Calculated properties

When the reaction H* + H* → H2(g) (recombinative desorption) at the two atoms of one dimer (Ge-H and Ge-H) on otherwise clean Ge(001)-2×1 with its in-plane lattice constant strained by −3.0% (2.41 nm² slab cell) is calculated with HSE06-D3(BJ)//r2SCAN+rVV10 (remark: not checked against measurements; other bonds change too; the surface rearranged as it relaxed), the net reaction energy to the desorbed, separated products is 1.17 eV, the energy of reaction to the adsorbed products (desorption not included) is 1.07 eV and the energy of desorption of the gaseous product is 0.11 eV. When gaseous GeCl3(OAc) (name: (acetato)trichlorogermane) is calculated with binary-encounter-Bethe (BEB) theory on Hartree-Fock orbitals with an ωB97M-V threshold (remark: not checked against measurements), the total electron-impact ionization cross section at the peak is 17.6 Å² and the electron energy at which the ionization cross section peaks is 80 eV. We ran rev-vdW-DF2 on CH2CNHCH adsorbed on Co(0001) (remark: this method missed its lab check) and found that its E_f [CH₄(g)/NH₃(g)/H₂(g) reference] is 3.61 eV. When the gas-phase dissociation CuCp(OH2) → Cu(OH2) + Cp is calculated with B2GP-PLYP-D3(BJ)//ωB97X-D3(BJ) (remark: not checked against measurements), the bond strength (BDE, 0 K) is 3.07 eV. When the reaction AlCpCl* → Al(Cp)* + Cl* on Al-terminated Al3Ta(110) is calculated with rev-vdW-DF2 (remark: this method puts whole depositions too far uphill), the reaction energy at infinite separation of the adsorbed species is 0.38 eV. We ran rev-vdW-DF2 on the reaction RhCl3* + Al* → RhCl2* + AlCl* on Al/Rh-terminated RhAl(110) (remark: this method puts whole depositions too far uphill) and found that its reaction energy at infinite separation of the adsorbed species is -1.70 eV. When an In atom (neighbours O at 2.06, 2.08, 2.16, 2.16 and 2.23 Å; nearest metal In at 3.21 Å; 4.41 Å from the defect) at an O vacancy (charge +1; the missing O was bonded to 1 In and 2 Zn; nearest metals Zn at 2.0 Å, In at 2.2 Å, Zn at 2.9 Å, Ga at 3.1 Å and Ga at 3.3 Å) in low-density amorphous structure of InGaZnO₄ at 5.24 grams per cubic centimetre is calculated with r2SCAN meta-GGA (remark: a learned potential made the glass; it may ionize in a larger cell; this form is never the stable one in HSE06), the s-orbital spin population in the atom's PAW sphere is 0.008 electrons, the atomic p spin population (PAW sphere) is 0.000 electrons and the on-site d spin population (PAW sphere) is 0.000 electrons. When interstitial C at the Σ3 (111)[1-10] symmetric tilt grain boundary in CsCl-type NiAl (1.76 solute atoms per nm²) is calculated with r2SCAN meta-GGA (remark: not checked against measurements), the segregation energy from the same sort of site in bulk NiAl (negative if bound) at the most stable site is -1.32 eV. When intact adsorbed HfCl4 on clean (010)-oriented NiSi surface (Pnma convention, b shorter than a and c) (surface concentration Γ = 0.89 nm⁻²) is calculated with r2SCAN on r2SCAN+rVV10 geometries (remark: the thin slab distorts; the surface is metastable, as it has a lower form), the work function Φ of the adsorbate/substrate system is 4.89 eV. When the gas-phase reaction SiF3(OPh) → SiF3 + OPh is calculated with a collision-limit estimate on CCSD(T)//PBE0-D3(BJ) (remark: not checked against measurements), the log10 k∞ (s⁻¹), upper bound, 200 °C is -30.4, the log10 k∞ (s⁻¹), upper bound, 300 °C is -21.7 and the log10 k∞ (s⁻¹), upper bound, 400 °C is -15.6. We ran r2SCAN with semicore states on an O atom (bonded to 3 Ga at 1.83 to 1.89 Å) in amorphous Ga2O3 (defect-free, quenched sample 2) (remark: such values missed their lab check; a learned potential made the glass) and found that its ¹⁷O C_Q is 5.93 MHz. When the reaction Si-N + HF → Si-F + H-N of one molecule with one Si-N bond in amorphous hydrogenated silicon carbonitride (a-SiCN:H) containing 39 at.% hydrogen (Si₃₆N₂₂C₂₈H₅₄ model) (at one 1.72 Å bond picked as typical, with the attacked Si bonded to 3 N and 1 C, and the leaving N to 1 H and 2 Si at angles of 118° and 128° to the bond, with the molecule beside it, before it reacts) is calculated with r2SCAN+rVV10 (remark: the glass is a bond-switching model), the Bader atomic charge Q of the attacked silicon centre is 3.05 e, the Bader charge of the leaving nitrogen is -1.97 e, the q_Bader(F of the molecule) is -0.79 e and the Bader charge q(H) of the transferred atom is 0.72 e. We ran PBEsol on r2SCAN+rVV10 geometries on the O_N–V_Ga complex at the 180° domain wall parallel to (101̄0) in wz-GaN (IDB* zigzag inversion boundary, net charge -2 on the defect, crystal coordinates (0.333, 0.667, 0) and (0.333, 0.667, -0.5) in the non-polar parent cell, defect density on the wall 1 per 99 Å², wall moving as a whole flat front) (remark: not checked against measurements; the defect partly reverses its neighbours; uncorrected for its images' field, which can attract the wall) and found that its barrier to the wall stepping through the defect in the more favorable direction is 2.063 eV, its barrier to the wall stepping through the defect in the less favourable direction is 2.602 eV, its overall energy barrier for the domain wall to pass the defect, easier direction is 3.555 eV and its overall barrier to wall passage through the defect, higher-barrier direction is 4.534 eV. We ran r2SCAN meta-GGA on an In atom (neighbours O at 2.16, 2.17, 2.17 and 2.23 Å; H at 1.76 Å; nearest metal Zn at 3.05 Å; 1.76 Å from the defect) at an O vacancy holding two H (charge +2; as one H on metal and a hydroxyl; the missing O was bonded to 3 In; nearest metals In at 2.1 Å, In at 2.2 Å, In at 2.9 Å, Zn at 3.5 Å and In at 3.6 Å) in amorphous InZnO_x (In/Zn = 1/5) (remark: such values missed their lab check, which had only other elements; a learned potential made the glass) and found that its indium-115 quadrupolar coupling C_Q is -212 MHz and its asymmetry ηQ of the quadrupole coupling tensor is 0.55. We ran DD-RSH-CAM on an interstitial Al atom (Alᵢ) in rhombohedral BaTiO₃ (remark: a lower state may be missing; this method missed its lab check) and found that its (2+/3+) charge transition level above the VBM is 3.67 eV and its (2+/3+) charge transition level below the CBM is 1.63 eV. We ran rev-vdW-DF2 on an ordered monolayer of the phosphonic acid C12H11O3P (R-PO(OH)2 → RPO3H* + H*, R = biphenyl-4-yl, H* on a surface anion) on clean (0001) facet of α-phase Al₂O₃ (Γ = 3.41 molecules nm⁻², 2/cell) (remark: this kind of calculation missed its lab check; such changes were mostly too negative; protons moved, so the layer isn't quite the equation's product; includes a rearrangement of the surface) and found that its work function change upon coating (vacuum level shift, no band bending) is -1.21 eV.